DFT results

[r2SCAN meta-GGA] Sc₆Co₂Ru [No. 71]: calculated band gap = 0.00 eV